Interstitial He in Mo [Im-3m] (most stable site, He next to 4 Mo) was studied in DFT (r2SCAN), where its vibrational energy ħω of He in the fixed host (lowest of three modes) equals 55 meV, its vibrational energy ħω of He in the fixed host (middle of three modes) equals 61 meV and its vibrational energy ħω of He in the fixed host (highest of three modes) equals 61 meV.
Within PBEsol ΔSCF on r2SCAN+rVV10 geometries, an O atom (bonded to O of the surface; accepting 2 H bonds from O) of adsorbed atomic O on α-Al2O3 (0001) (hydroxylated, bridging OH: 15.3 nm⁻²) (adsorption density 0.73 nm⁻²) (remark: not checked against measurements; less sure, as electrons probably drifted into a level that the hole pulls down) is found to have a core-level O 1s binding-energy shift (relative to O bonded to 2 H in gaseous H2O) of -4.82 eV.
dissociative electron ionisation of an isolated PH2I molecule giving neutral PHI, H⁺ and 2 outgoing electrons was studied in B2GP-PLYP-D3(BJ)//ωB97X-D3(BJ) (remark: not checked against measurements), where its thermochemical threshold energy at 0 K equals 16.74 eV.
Within HSE06 + Boltzmann transport with a constant mean free path, Ti2PbC [P63/mmc] (r2SCAN-relaxed structure) (remark: not checked against measurements) is found to have a transverse orbital magnetoresistance Δρ/ρ (averaged over three axes, with field times mean free path at 100 T nm) of 1.1 %, a transverse orbital magnetoresistance Δρ/ρ (averaged over three axes, with field times mean free path at 1000 T nm) of 34 %, a longitudinal orbital magnetoresistance Δρ/ρ (averaged over three axes, with field times mean free path at 100 T nm) of 0.58 % and a longitudinal orbital magnetoresistance Δρ/ρ (averaged over three axes, with field times mean free path at 1000 T nm) of 9.3 %.
The reaction O(g) → O(surface) on bare Pt(111) following oxygen adsorption, 22.5 × 10¹⁴ cm⁻² O added (0.80 nm² surface cell) was studied in RPBE//r2SCAN+rVV10 (remark: r2SCAN+rVV10 missed its lab check; a rebuilt layer, which a real surface needn't reach; r2SCAN+rVV10's magnetism here may be an artefact), where its mean reaction energy (from zero up to this coverage) equals -3.34 eV.
Within HSE06 ΔSCF on r2SCAN+rVV10 geometries, a C atom (bonded to 2 N, and to Si of the surface) of intact adsorbed 1,3-dimethylimidazol-2-ylidene on Si(100)-(2×1), with one Cl on each dimer atom (coverage 0.85 per nm²) (remark: not checked against measurements; a bond of the surface opens; less sure, as electrons probably drifted into a level that the hole pulls down) is found to have a core-level C 1s binding-energy shift (relative to C bonded to 2 N in gaseous IMe) of 2.09 eV.
Within rev-vdW-DF2, the reaction Rh(acac)3* → Rh(acac)2* + acac* on Rh(111) precovered with 2.5 CH3 per nm² (1.57 nm² cell, acac: acetylacetonate) (remark: this method missed its lab check on clean surfaces' barriers; the layer rearranges into a higher form than its reference, and a lower one may exist; the search may have missed a lower arrangement of the layer; DFT didn't follow the whole path; the saddle is mainly another motion than the bond's breaking; the clean surface's value is doubtful) is found to have an energy of the transition state less that on the clean surface, both relative to the gas of 0.45 eV.
H2 adsorbed on β-Si3N4(0001) with 6.0 OH and 6.0 NH per nm², carrying the product of O-H* + MoOF4 → O-MoOF3* + HF (1.50 nm² supercell) was studied in rev-vdW-DF2//r2SCAN+rVV10 (remark: not checked against measurements; the precursor's own reaction is doubtful; the slab has a lower form), where its molecular adsorption energy (negative if bound) equals -0.10 eV.
the gas-phase oxidative-addition pathway from IrCl3 + H2 to IrH2Cl3 was studied in transition-state theory with Eckart tunneling on ωB97M-V//ωB97X-D3(BJ) (remark: this method missed its lab check on rates; a lower saddle may exist; needs a change of spin, so may be far slower; overstated, as the saddle lies below the reactants; may be far slower at low pressure; strong spin-orbit coupling is left out), where its log10 of the rate constant in cm³ molecule⁻¹ s⁻¹ (100 °C, triplet path, high-pressure limit) equals -11.3, its log10 of the rate constant in cm³ molecule⁻¹ s⁻¹ (200 °C, triplet path, high-pressure limit) equals -11.3, its log10 of the rate constant in cm³ molecule⁻¹ s⁻¹ (300 °C, triplet path, high-pressure limit) equals -11.3 and its log10 of the rate constant in cm³ molecule⁻¹ s⁻¹ (400 °C, triplet path, high-pressure limit) equals -11.3.
Within r2SCAN + spin-orbit coupling + Boltzmann transport with a constant mean free path, niobium tin carbide MAX phase [P63/mmc] (r2SCAN-relaxed structure) (remark: the same calculation in r2SCAN missed its lab check) is found to have an apparent carrier density from the size of the mean Hall coefficient at 295 K of 2.95 ×10²² cm⁻³ and a Hall mobility at 295 K per nm of mean free path of 1.81 cm²/(V s).
the gas-phase dissociative ionization e⁻ + Ge(CF3) → Ge⁺ + CF3 + 2 e⁻ was studied in r2SCAN-D4//ωB97X-D3(BJ) (remark: not checked against measurements), where its thermochemical threshold energy at 0 K equals 10.41 eV.
An O atom (bonded to 1 Ga and 3 Zn at 1.89 to 2.18 Å) in non-crystalline Ga-Zn oxide of metal composition Ga:Zn = 1:1 (melt-quench model no. 1, without defects) was studied in DFT (r2SCAN) (remark: such values missed their lab check; a learned potential made the glass), where its quadrupole coupling C_Q of ¹⁷O equals 3.68 MHz and its field-gradient asymmetry η equals 0.20.
wurtzite GaN with Lu on 33.3% of the cation sites ((0001) film at +3% biaxial strain, one quasi-random Ga32Lu16N48 cell) was studied in r2SCAN+rVV10, where its volume per cation site equals 26.36 Å³, its c/a ratio equals 1.472, its mean internal parameter u equals 0.4030 and its mean in-plane stress (positive if tensile) equals 7.3 GPa.
Within DFT (r2SCAN), a Ga atom (bonded to 4 O; 3.13 Å from the defect) at interstitial H (charge -1; as H on metal; nearest metals Zn at 1.7 Å, In at 1.9 Å, Zn at 2.3 Å, Zn at 2.9 Å and Ga at 3.1 Å) in a-InGaZnO (In:Ga:Zn = 1:1:2) (remark: not checked against measurements; a learned potential made the glass; usually not the lowest form at this charge; includes a lasting rearrangement of the glass; without the cell's charged background, about 0.2 eV higher per unit of positive charge; with the core hole its sign may differ) is found to have an initial-state Ga 1s binding-energy shift (relative to its element's mean in the defect-free film) of 0.23 eV and an initial-state Ga 1s binding-energy shift (relative to the same atom without the defect) of -0.08 eV.
Within r2SCAN + T-matrix and Boltzmann transport, a hydrogen interstitial in bixbyite diindium trioxide (N_defect = 1e20 cm^-3, charge state +1, free-carrier scattering omitted) (remark: this method missed its lab check on dopants that give free carriers; the defect's scattering is probably a little low) is found to have a mean phonon-defect scattering rate (0.5 THz) of 0.010 ns⁻¹, a mean phonon-defect scattering rate (1 THz) of 0.17 ns⁻¹, a mean phonon-defect scattering rate (1.5 THz) of 1.0 ns⁻¹, a mean phonon-defect scattering rate (2 THz) of 4.3 ns⁻¹, a mean phonon-defect scattering rate (3 THz) of 21 ns⁻¹ and a mean phonon-defect scattering rate (4 THz) of 26 ns⁻¹.
A phosphorus-on-nitrogen substitution in wurtzite indium mononitride (neutral defects, 1 × 10²⁰ cm⁻³, directionally averaged) was studied in PBEsol (partly with r2SCAN force constants) + T-matrix and Boltzmann transport (remark: the same calculation in r2SCAN missed its lab check; the host's gap nearly or wholly closes in this functional), where its lattice thermal conductivity at 200 K equals 94.1 W/(m K), its lattice thermal conductivity at 400 K equals 49.7 W/(m K) and its lattice thermal conductivity at 600 K equals 33.5 W/(m K).
Within transition-state theory on optB88-vdW//r2SCAN+rVV10, the reaction [C4H9O3P]H* + MoCl5 → [C4H9O3P]MoCl4* + HCl at a full inhibitor layer of butylphosphonic acid (bound by BuPO3H2 + OH* → PC4H10O3* + H2O; 1.4 per nm²), less one molecule per cell, on amorphous WO3 with 4.1 OH per nm² (a model of tungsten's native oxide) (1.46 nm² cell, gas at 10 Pa) (remark: not checked against measurements; from a constrained structure, not a true saddle; one patch of a glass that a learned potential made; the true top may be higher; with estimated vibrations) is found to have a log10 of the net rate per site in s⁻¹, ignoring competing reactions (250 °C) of 3.2, a log10 of the net rate per site in s⁻¹, ignoring competing reactions (400 °C) of 2.4 and a log10 of the net rate per site in s⁻¹, ignoring competing reactions (550 °C) of 1.8.
A Cl atom (in Cl3Hf; bonded to Hf, and to Ti of the surface; one of 2 alike) of the adsorbed product of the step HfCl4 → HfCl3* + Cl* on bare rutile TiO2(110) (coverage 0.87 per nm²) was studied in r2SCAN+rVV10 (remark: the product may have lower forms), where its bond length Cl-Hf equals 2.49 Å, its bond length Cl-Ti (to the surface) equals 2.60 Å and its height above the adsorbate-free surface's top heavy atom equals 1.2 Å.
the gas-phase reaction NbCl5(PMe3) → NbCl5 + PMe3 was studied in a collision-limit estimate on PBE0-D3(BJ) (remark: not checked against measurements), where its log10 of an upper bound on the high-pressure rate constant in s⁻¹ (200 °C) equals 3.4, its log10 of an upper bound on the high-pressure rate constant in s⁻¹ (300 °C) equals 5.9 and its log10 of an upper bound on the high-pressure rate constant in s⁻¹ (400 °C) equals 7.7.
Within ωB97M-V/C-PCM//B3LYP-D4, the wet-etch step in which aqueous F⁻ breaks the Ge-O bond of the GeO2 cluster model Ge(OH)F2-OGe(OH)3 (3 additional explicit H₂O, etchant at 1 mol L⁻¹, associative reaction path) (remark: this method missed its lab check; the change with temperature is unreliable) is found to have a log10 of the Eyring rate per bond in s⁻¹ (80 °C, 1 mol/L of etchant) of 8.2.
Within scalar-relativistic Hartree-Fock, the argon–gallium neutral-atom pair in isolation (unrestricted formalism, lowest electronic state obtained) (remark: unlike r2SCAN's) is found to have a net number of unpaired spins (0.5 Å apart) of 3.
Within B2GP-PLYP-D3(BJ)//ωB97X-D3(BJ), the gas-phase dissociative ionization e⁻ + RuMe(CO)2 → RuMe(CO) + CO⁺ + 2 e⁻ (remark: not checked against measurements) is found to have a thermochemical threshold energy at 0 K of 15.76 eV.
Within HSE06 on r2SCAN+rVV10 geometries, antipolar orthorhombic Hf0.5Zr0.5O2 (Pbca) with 6.25 cat.% Y, 3.12 cat.% Ti and charge-compensating oxygen vacancies (1.56% of O sites) (zero pressure, one Zr15Hf14Y2TiO63 SQS) (remark: not checked against measurements) is found to have a calculated band gap (counting any defect levels) of 4.9 eV.
A tungsten-on-hafnium substitution in ordered Hf0.5Zr0.5O2 [P-1] (alloy with an ordered atomic arrangement) was studied in DD-RSH-CAM (remark: spin-orbit coupling matters here, and is left out; less sure for a partly filled d or f shell; a charge may not be stable; the carriers may be the host's own), where its transition level above valence band (-1/-2) equals 6.23 eV and its transition level below conduction band (-1/-2) equals 0.28 eV.
Within HSE06 on r2SCAN geometries, an O atom (bonded to 1 Ga and 3 Zn; 3.28 Å from the defect) at an O vacancy holding two H (charge +2; as one H on metal and a hydroxyl; the missing O was bonded to 1 In, 1 Ga and 2 Zn; nearest metals Ga at 1.9 Å, Zn at 2.0 Å, Zn at 2.2 Å, In at 3.1 Å and Ga at 3.5 Å) in a-InGaZnO (In:Ga:Zn = 1:3:6) (remark: such values missed their lab check; a learned potential made the glass) is found to have a quadrupole coupling C_Q of ¹⁷O of 4.00 MHz.
Within a collision-limit estimate on ωB97M-V//PBE0-D3(BJ), the gas-phase reaction [ScPh3]2 → 2 ScPh3 (remark: not checked against measurements) is found to have a log10 of an upper bound on the high-pressure rate constant in s⁻¹ (200 °C) of -11.1, a log10 of an upper bound on the high-pressure rate constant in s⁻¹ (300 °C) of -5.6 and a log10 of an upper bound on the high-pressure rate constant in s⁻¹ (400 °C) of -1.7.
Within DD-PBE0, Cl on O's site in amorphous In-Ga oxide (In:Ga = 1:5) (at an O site originally bonded to Ga at 1.89 Å, Ga at 1.93 Å, Ga at 2.06 Å, Ga at 2.28 Å, Fermi level at the conduction band minimum, against ½Cl2 and ½O2) (remark: a learned potential made the glass; not checked against measurements; one site in one model; includes a lasting rearrangement of the glass) is found to have a formation energy (charge -1) of 2.85 eV.
the breaking of the Ti-O bond in a cluster model of TiO2, Ti(OH)3-OTi(OH)3, on reaction with HF in the aqueous phase (3 additional explicit H₂O, etchant at 1 mol L⁻¹, path starting with binding of the new group at the metal center) was studied in ωB97M-V/SMD//B3LYP-D4 (remark: this method missed its lab check; the change with temperature is unreliable; the metal has fewer neighbors than in many solids, so may react far more easily than its film; the metal may hold too few waters; ωB97M-V's barriers on metals are below measured ones; forms with a further bridge, which can be much lower, were left out), where its Gibbs energy barrier at 80 °C (largest rise from the reactants or any minimum reached first) equals 49.5 kJ/mol and its log10 of the Eyring rate per bond in s⁻¹ (80 °C, 1 mol/L of etchant) equals 5.5.
Within DFT (r2SCAN), Cr impurity at the (10-12) symmetric tilt boundary with [1-210] tilt axis in hexagonal close-packed Ru (substituted for Ru where the boundary is most open, one solute atom per 0.69 nm² of grain boundary) (remark: this method missed its lab check) is found to have a segregation energy from a substitutional site in bulk Ru (negative if bound) of -0.03 eV.
An O atom (bonded to 2 In and 1 Ga; to 2 In, 1 Ga and 1 Zn without the defect; 1.80 Å from the defect) at interstitial H (charge +1; as a hydroxyl; nearest metals Zn at 2.5 Å, In at 2.6 Å, Ga at 3.0 Å, In at 3.0 Å and In at 3.2 Å) in InGaZnO4 in the amorphous state was studied in HSE06 on r2SCAN geometries (remark: such values missed their lab check; a learned potential made the glass; includes a lasting rearrangement of the glass; the sign means little, as η is near 1), where its quadrupole coupling C_Q of ¹⁷O equals 3.86 MHz.
the clean RuAl(110) surface after uptake of 8.0 S atoms/nm² (1.00 nm² surface cell) was studied in r2SCAN+rVV10 (remark: r2SCAN+rVV10's magnetism here may be an artefact), where its number of broken back bonds in the cell equals 0.0.
Within HSE06 (partly with r2SCAN force constants) + T-matrix and Boltzmann transport, a magnesium-on-gallium substitution in α-gallium sesquioxide [R-3c] (q = -1, without phonon-carrier scattering, orientational average) (remark: the same calculation in r2SCAN missed its lab check on dopants that give free carriers; the defect's scattering is probably a little low) is found to have a lattice thermal conductivity at 300 K (1e17 defects/cm³) of 14.7 W/(m K), a lattice thermal conductivity at 300 K (1e18 defects/cm³) of 14.7 W/(m K), a lattice thermal conductivity at 300 K (1e19 defects/cm³) of 14.6 W/(m K), a lattice thermal conductivity at 300 K (1e20 defects/cm³) of 14.3 W/(m K) and a lattice thermal conductivity at 300 K (1e21 defects/cm³) of 12.0 W/(m K).